DFT results

With r²SCAN on HSE06 geometries, we obtain for a substitutional titanium impurity at the aluminum site adjacent to a substitutional lithium impurity at the aluminum site (Ti(Al)–Li(Al)) in wurtzite aluminum nitride (P63mc) (charge -2, spin 1/2, about Cs symmetry, nucleus: Al with 4 N at 1.86 to 1.92 Å, 3.26 Å from the atom with the most spin, mean of 2 alike) a quadrupole coupling eQVzz/h of ²⁷Al of -3.74 MHz and a net spin on the atom (in its Voronoi cell) of 0.007 electrons.
With DD-PBE0 on HSE06 geometries, we obtain for a substitutional nitrogen impurity at the oxygen site adjacent to a substitutional calcium impurity at the aluminum site (N(O)–Ca(Al)) in sapphire (aluminum oxide) (charge -1, spin 1/2, about C1 symmetry, nucleus: Al with 1 N at 1.86 Å and 5 O at 1.87 to 2.01 Å, 1.86 Å from the atom with the most spin) a quadrupole coupling eQVzz/h of ²⁷Al of -9.50 MHz and a net spin on the atom (in its Voronoi cell) of 0.000 electrons.